Simulation summary

r²SCAN gives the (10-11) surface of LaNi2Rh3 (space group P6/mmm) (ending in half a plane of Ni over Rh) a vacuum work function of 4.23 eV.